La2Cu2SO3 [R-3m]
functional: PBEsol
remark: doubtful: the cell and its end members may not have kept one structure
energy of mixing from LaCuO2 and LaCuS2 in the R-3m structure: 298.3 meV/atom